According to PBE+D3(BJ), ordered InGa0.5Al0.5O3 in R3 (remark: doubtful: it includes the strain energy of another functional's geometry) has an energy of formation of -2.02 eV/atom.